At the HSE06 level, Hf3 N6 Ta1 Zr2 [P3m1, No. 156] shows a ΔH_f of -1.66 eV/atom. According to r2SCAN, Bi1 La1 O6 Sn2 [R-3, No. 148] (+1% uniaxial strain along [11-20]) has a volume of 16.7 A^3/atom. According to HSEsol, ordered Hf0.125Ti0.875O2 [P1, No. 1] (-2% uniaxial strain along [001]) has a calculated minimum vertical band gap of 3.823 eV. At the SevenNet-l3i5 (machine-learned potential) level, Mg2 Mo1 N3 [C2/c, No. 15] shows a Voigt–Reuss–Hill shear modulus of 44.34 GPa, a Hill Young's modulus E_H of 118.5 GPa, a VRH Poisson's ratio of 0.336, a v_L (polycrystal) of 6.457 km s⁻¹, an aggregate shear-wave velocity V_S of 3.209 km s⁻¹ and a θ_D from elastic constants of 468.4 K. According to mBJ, Mg2 O7 Ta2 [C2/m, No. 12] (-1% uniaxial strain along [100]) has a median photon energy hν for optical transitions of 10.42 eV. At the r2SCAN+rVV10 level, Ni2AuAgIn4 [P2/m] shows a ΔH_f of -0.12 eV/atom. At the PET-OMat-S (machine-learned potential) level, Al2 Co2 Pt1 Ti1 [Amm2, No. 38] shows an incompressibility of 162 GPa. At the r2SCAN level, Al1 Cr2 [I4/mcm, No. 140] shows a reflectance (589 nm) of 56.19 %, an index of refraction n for 589 nm light of 3.532, a k at 589 nm of 3.422, an index of refraction n for 193 nm light of 1.864 and a k at 193 nm of 2.013.